First-principles data

[the study of adsorption in HSE06+D4 (starting from r²SCAN's structures)] HfTiAs (space group Pnma), (210) surface plane: adsorption energy of H by HSE06+D4 = -1.47 eV, adsorption energy of N by HSE06+D4 = -2.82 eV, adsorption energy of H less that of N by HSE06+D4 = 1.35 eV
[r2SCAN] TlCu3Se2 (space group C2/m), neutral Cu vacancy defect (Vac_Cu): change of the net moment by a vacancy = 0.00 μB
[r2SCAN] InGaAsP (space group R3m), (11-20) surface plane: ionization potential = 5.29 eV
[r²SCANh] Ca8Mg8(AsO4)7(SeO4)F8 (space group C2): energy of formation = -2.68 eV per atom